First-principles data

MACE-MPA-0 (machine-learned potential) gives IrBaSiO6 (P312) an elastic constant C44 of 33.67 GPa, a Poisson's ratio (Hill average) of 0.341, a longitudinal speed of sound in a polycrystal of 5.115 km/s, a transverse speed of sound in a polycrystal of 2.512 km/s and an elastic Debye temperature of 345.2 K.
DFT-r2SCAN gives Sn6S5Se (P-3m1) a density of 5.288 g/cm³, a mean distance to the nearest neighbour of 2.913 Å, a lattice constant a of 4.129 Å, a lattice constant c of 20.24 Å and a mean distance from the Sn site to its 6 nearest neighbours of 2.920 Å.
PET-OMAD-S (machine-learned potential) predicts that AlZnTi6 (Pm-3) has a lowest optical phonon at the zone centre (negative if imaginary) of 146.7 cm⁻¹.
HISS gives ZnIrBa2N (P4/mmm) (uniaxially strained by -1% along [110]) a volume of 25.3 Å³ per atom.
DFT-PBEsol predicts that Mg3Zn5S5Te3 (P3m1) has a mean electron effective mass of 0.18 electron masses.
DFT-PBEsol gives VCaSb2 (R3m) (remark: doubtful: it relaxed to a cell whose proportions differ from the given one's by over 8%) an elastic constant C12 of 47.73 GPa, an elastic constant C13 of 58.69 GPa, an elastic constant C33 of 75.44 GPa, an elastic constant C44 of 41.41 GPa, a largest spin moment on one atom of 1.609 μB and a Poisson's ratio (Hill average) of 0.383.
DFT-r2SCAN predicts that Be3ZnO4 (I-42m) has a theoretical smallest direct gap of 5.133 eV.
DFT-PBEsol predicts that NbV (P4/nmm) has a volume of 15.3 Å³ per atom.
DD-RSH-CAM gives BaCa3Se4 (P4/mmm) (at 4 GPa) a theoretical smallest direct gap of 3.248 eV.
DFT-r2SCAN gives Pd2CaSiAs (I4mm) a lattice constant a of 4.191 Å, a lattice constant c of 10.22 Å, a density of 6.586 g/cm³ and a mean distance to the nearest neighbour of 2.541 Å.
DFT-r2SCAN gives Cr6S (P-31m) (remark: doubtful) a lattice constant c of 4.577 Å.
revTPSS predicts that AuPt2Y2Ca (I4mm) (remark: doubtful: it includes the strain energy of another functional's geometry) has a formation energy of -0.92 eV per atom.